Q: What does r2SCAN+U give for La₄Cu₃MoO₁₂ (P6₃/mmc)?
A: The E_f is -2.59 eV atom⁻¹.

Task: estimate the r²SCAN result for ScWGe2 (Pbam).
Answer: E_f -0.41 eV atom⁻¹

Task: estimate the r²SCAN result for CuAuCdO (Pbcm).
Answer: E_f -0.62 eV atom⁻¹

Q: What does r²SCAN give for PdPtZn₂ (P4/mmm)?
A: The E_f is -0.62 eV atom⁻¹.